fcc Ru, neutral lattice vacancy, 27-atom simulation cell / AM05 / mean density of states in a window of roughly ±0.4 eV centred on E_F 1.027 states/eV per atom